Q: What does r2SCAN+U give for the (311) surface plane of spinel MnFe2O4 [Fd-3m]?
A: The surface formation energy is 1.44 J/m^2.